Calculated properties

Compound	Space group	Case	Method	Remark	Result	experiment
Na₂ZnSnSe₂S₂	C2	-	PET-OMat-S (machine-learned potential)	-	volume per atom 27.5 Å³ per atom	-
zincblende InN	-	under 7.5 GPa	AM05	-	calculated E_g 0.00 eV	InN (zincblende, F-43m) at ambient pressure: band gap 0.61 eV (direct)
Zr₂N₂Se	C2/m	-	r2SCAN	-	maximum phonon frequency at Γ (simulation cell) 669.1 cm⁻¹	-
Sc₃Co₆AlIn₂	C2/m	-	PBEsol	-	E_f -0.31 eV per atom	-
SnGe3	R3m	-0.5% biaxial strain in the (0001) plane	PBEsol	-	calculated E_g 0.00 eV	-
Ge₂LaNbO₆	R3	-	HSE06	doubtful: it includes the strain energy of another functional's geometry	E_f -2.17 eV per atom	-
TiV₂S₄Se₂	P3̄m1	in the unit cell of TiSn₂S₄Se₂	rVV10+SOC	-	near-Fermi-level density of states (DOS, window half-width ≈ 0.2 eV) 0.809 states/eV per atom; maximum local spin moment 1.355 μB; maximum absolute local orbital moment 0.033 μB	-
WPt2Cu	P4/mmm	+1.5% biaxial strain in the (100) plane	PBEsol	without LO-TO splitting	highest phonon wavenumber at q = 0 (without LO–TO splitting) 205 cm⁻¹	-
Ta₃Cr	P4/mmm	under biaxial strain of -1% in the (100) plane	PBEsol	-	near-Fermi-level density of states (DOS, window half-width ≈ 0.2 eV) 1.191 states/eV per atom; ⟨v_F⟩ 4.611 10⁵ m/s; energy relative to the unstrained structure 2.686 meV/atom; avg. in-plane stress (+ = tension) -2.686 GPa	-
Rb2NbSeI2Br3	Fmm2	-	HSE06	-	calculated E_g^dir 1.875 eV	-
GaAlN₂	R3m	-0.5% uniaxial deformation along [112̄0]	PBEsol	-	calculated E_g^dir 2.661 eV	-
Ta₂WMo₃	Amm2	-	HSE06	-	calculated E_g 0.00 eV	-